{"compound": "Sr4Ca3Zn2", "space_group": "C2/m", "system": "(010) surface, 6.3 Å film", "method": "HSE06", "work function φ [eV]": 2.76}
{"compound": "(100) tetragonal Rh2CoSb surface", "system": "thickness t = 3.9 Å", "method": "PBEsol", "work function φ [eV]": 4.59}
{"compound": "(110) HfTi2V2N5 surface", "space_group": "I4/mmm", "system": "thickness t = 8.5 Å", "method": "r2SCAN", "work function φ [eV]": 2.77}
{"compound": "Pt4Au", "space_group": "I4/m", "system": "(110) surface, 13.3 Å film", "method": "HISS", "work function φ [eV]": 5.35}